Calculated properties

Crystal & Case & Method & Remark & Result \\
\hline
a-InGaZnO4 & O atom (bonded to 2 Ga and 1 Zn; 3.94 Å from the defect) at an O vacancy (charge 0; the missing O was bonded to 3 In and 1 Zn; nearest metals In at 1.5 Å, In at 2.0 Å, In at 2.4 Å, Zn at 2.5 Å and Zn at 3.1 Å) & r²SCAN & such values missed their lab check; a learned potential made the glass & nuclear quadrupole coupling constant C_Q of ¹⁷O 3.65 MHz; EFG asymmetry parameter η 0.84 \\
amorphous In-Ga-Zn oxide (In:Ga:Zn = 4:1:1) & O atom (bonded to 3 In and 1 Zn at 2.08 to 2.22 Å), defect-free, quenched sample 3 & r²SCAN & such values missed their lab check; a learned potential made the glass & nuclear quadrupole coupling constant C_Q of ¹⁷O -2.66 MHz; EFG asymmetry parameter η 0.26 \\
amorphous indium gallium zinc oxide with an atomic ratio of In:Ga:Zn = 10:1:1 & O atom (bonded to 4 In; 3.35 Å from the defect) at an O vacancy holding one H (charge +1; as H on metal; the missing O was bonded to 3 In; nearest metals In at 2.1 Å, In at 2.2 Å, In at 2.3 Å, In at 3.5 Å and In at 3.8 Å) & HSE06 on r2SCAN geometries & such values missed their lab check; a learned potential made the glass & nuclear quadrupole coupling constant C_Q of ¹⁷O 2.64 MHz \\
amorphous ternary oxide containing indium and zinc in a mole ratio of 5 to 1 & O atom (of a hydroxyl; neighbours In at 2.17 Å (which has 6 O), In at 2.17 Å (5 O), In at 2.18 Å (5 O); H at 1.048 Å; 1.05 Å from the defect) at interstitial H (charge -1; as a hydroxyl; nearest metals In at 2.7 Å, In at 2.8 Å, In at 2.8 Å, In at 2.8 Å and In at 2.9 Å) & r²SCAN & such values missed their lab check; a learned potential made the glass; metals trap two of the electrons, and in HSE06 such forms are almost never as stable as charge +1; includes a lasting rearrangement of the glass & nuclear quadrupole coupling constant C_Q of ¹⁷O -1.96 MHz; EFG asymmetry parameter η 0.49 \\
amorphous indium gallium zinc oxide with an atomic ratio of In:Ga:Zn = 4:2:3 & O atom (bonded to 3 In and 1 Ga; 3.55 Å from the defect) at interstitial H (charge -1; as H on metal; nearest metals In at 1.7 Å, In at 2.1 Å, Zn at 2.9 Å, Ga at 3.0 Å and In at 3.1 Å) & LAK on r2SCAN geometries & such values missed their lab check; a learned potential made the glass; usually not the lowest form at this charge & nuclear quadrupole coupling constant C_Q of ¹⁷O 1.41 MHz \\
amorphous ternary oxide containing indium and gallium in a mole ratio of 1 to 5 & O atom (bonded to 3 Ga at 1.89 to 1.91 Å) (the higher in coupling of 2 such), defect-free, quenched sample 1 & HSE06 on r2SCAN geometries & such values missed their lab check; a learned potential made the glass & nuclear quadrupole coupling constant C_Q of ¹⁷O 6.21 MHz \\
amorphous indium gallium zinc oxide with an atomic ratio of In:Ga:Zn = 1:3:6 & O atom (bonded to 2 Ga and 1 Zn; 3.85 Å from the defect) at an O vacancy (charge 0; the missing O was bonded to 1 Ga and 3 Zn; nearest metals Zn at 1.5 Å, Ga at 1.5 Å, Zn at 2.0 Å, Zn at 2.3 Å and Zn at 3.4 Å) & r²SCAN & such values missed their lab check; a learned potential made the glass & nuclear quadrupole coupling constant C_Q of ¹⁷O 4.90 MHz; EFG asymmetry parameter η 0.46 \\
amorphous indium gallium zinc oxide with an atomic ratio of In:Ga:Zn = 5:1:6 & O atom (bonded to 3 In and 1 Ga; 3.90 Å from the defect) at interstitial H (charge +1; as a hydroxyl; nearest metals Zn at 2.4 Å, Zn at 2.5 Å, In at 2.5 Å, Zn at 2.5 Å and Ga at 2.6 Å) & r²SCAN & such values missed their lab check; a learned potential made the glass & nuclear quadrupole coupling constant C_Q of ¹⁷O 2.49 MHz; EFG asymmetry parameter η 0.27 \\
amorphous indium gallium zinc oxide with an atomic ratio of In:Ga:Zn = 1:3:2 & O atom (bonded to 1 In and 2 Ga; 3.16 Å from the defect) at interstitial H (charge +1; as a hydroxyl; nearest metals Ga at 2.3 Å, Zn at 2.4 Å, Zn at 2.7 Å, Zn at 2.7 Å and Ga at 3.2 Å) & r²SCAN & such values missed their lab check; a learned potential made the glass & nuclear quadrupole coupling constant C_Q of ¹⁷O 4.76 MHz; EFG asymmetry parameter η 0.73 \\
amorphous indium gallium zinc oxide with an atomic ratio of In:Ga:Zn = 2:1:1 & O atom (bonded to 2 Ga and 2 Zn; 2.72 Å from the defect) at an O vacancy holding two H (charge +2; as one H on metal and a hydroxyl; the missing O was bonded to 1 In, 1 Ga and 2 Zn; nearest metals In at 1.8 Å, Zn at 2.0 Å, Zn at 2.2 Å, Ga at 2.4 Å and Zn at 3.6 Å) & LAK on r2SCAN geometries & such values missed their lab check; a learned potential made the glass & nuclear quadrupole coupling constant C_Q of ¹⁷O 3.83 MHz \\
amorphous ternary oxide containing indium and gallium in a mole ratio of 1 to 1 & O atom (bonded to 1 In and 2 Ga at 1.86 to 2.15 Å), defect-free, quenched sample 3 & r²SCAN & such values missed their lab check; a learned potential made the glass & nuclear quadrupole coupling constant C_Q of ¹⁷O 4.84 MHz; EFG asymmetry parameter η 0.50 \\
amorphous ternary oxide containing gallium and zinc in a mole ratio of 2 to 1 & O atom (bonded to 3 Ga; 3.27 Å from the defect) at an O vacancy holding one H (charge -1; as H on metal; the missing O was bonded to 2 Ga and 1 Zn; nearest metals Ga at 1.4 Å, Zn at 1.5 Å, Ga at 2.1 Å, Zn at 3.1 Å and Ga at 3.3 Å) & r²SCAN & such values missed their lab check; a learned potential made the glass; metals trap two of the electrons, and in HSE06 such forms are almost never as stable as charge +1 & nuclear quadrupole coupling constant C_Q of ¹⁷O 5.48 MHz; EFG asymmetry parameter η 0.31 \\